Computed values

In2Ga3AlP2As4 (P1) / HSE06 / volume: 23.7 Å3/atom